With r2SCAN-D4/SMD//B3LYP-D4 with 12 explicit outer waters, we obtain for the aqueous equilibrium [Fe(H2O)6]³⁺ + C6H6NO6³⁻ ⇌ [Fe(C6H6NO6)(H2O)2] + 4 H2O (ligand, in any protonation state: nitrilotriacetate) (remark: the same calculation in ωB97M-V/SMD missed its lab check; the method's mean absolute error on like measurements is 2.9 log units) a log stability constant (log₁₀ K) at 25 °C of 26.5.